First-principles data

Q: What does r2SCAN+rVV10 with HSE06 band edges give for a V₃Sn(100) contact on silicon carbide (100) [F4̄3m] (remark: this method failed a lab check: a barrier's change between two metals on one substrate)?
A: The n-type Schottky barrier height is 0.48 eV and the p-type Schottky barrier height is 1.75 eV.

Task: estimate the r2SCAN with HSE06 band edges result for a Ti₂AlN contact to germanium(111) (remark: this method failed its lab check).
Answer: n-type Schottky barrier height 0.42 eV and p-type Schottky barrier height 0.23 eV

Q: What does r2SCAN+rVV10 with HSE06 band edges give for a niobium diarsenide (201̄) contact on cadmium telluride (110) (remark: this method failed a lab check: a barrier's change between two metals on one substrate)?
A: The n-type Schottky barrier height is 0.29 eV and the p-type Schottky barrier height is 1.00 eV.

Task: estimate the r2SCAN with HSE06 band edges result for a Mg₂La contact to aluminum nitride (0001) (remark: this method failed its lab check).
Answer: n-type Schottky barrier height 2.57 eV and p-type Schottky barrier height 3.04 eV

Q: What does r2SCAN+rVV10 with HSE06 band edges give for a titanium digermanide (111) contact on lanthanum copper oxyselenide (102) (remark: this method failed a lab check: a barrier's change between two metals on one substrate)?
A: The n-type Schottky barrier height is 1.87 eV and the p-type Schottky barrier height is 0.75 eV.

Q: What does r2SCAN+rVV10 with HSE06 band edges give for Pm-3m MgPd(111) on P63/mmc WSe2(0001) (remark: this method failed a lab check: a barrier's change between two metals on one substrate)?
A: The n-type Schottky barrier height is 0.58 eV and the p-type Schottky barrier height is 0.83 eV.

Q: What does r2SCAN with hybrid band edges give for gallium antimonide with a Mg₀.₇Al₀.₃O₁.₁₅ overlayer (remark: a learned potential made the glass; this method failed its lab check)?
A: The conduction band discontinuity ΔEc (positive if higher in the insulator) is 2.157 eV and the valence band discontinuity ΔEv (positive if higher in the semiconductor) is 3.474 eV.

Q: What does r2SCAN with HSE06 band edges give for a rhenium contact to InAlAs₂(110) (remark: this method failed a lab check: a barrier's change between two contacts on one III–V crystal; this method failed a lab check: a barrier's change between two nitrides or other such compounds on Si or Ge)?
A: The n-type Schottky barrier height is 0.29 eV and the p-type Schottky barrier height is 1.07 eV.